1. Te7Se2 (P1): DFT (PBE) (remark: doubtful: the cell and its end members may not have kept one structure) mixing energy relative to Te and Se in the P3121 structure -4.605 meV atom⁻¹
2. TeSe5 (P1): DFT (PBE) (remark: doubtful: it relaxed to a cell whose proportions differ from the given one's by over 8%) mixing energy relative to Te and Se in the P3121 structure -0.852 meV atom⁻¹
3. Te₁₁Se (C2): PBE+D3 (remark: doubtful: it includes the strain energy of another functional's geometry) mixing energy relative to Te and Se in the P3121 structure -1.653 meV atom⁻¹
4. TeSe₂ (P1): DFT (LDA) mixing energy relative to Te and Se in the P3121 structure -25.07 meV atom⁻¹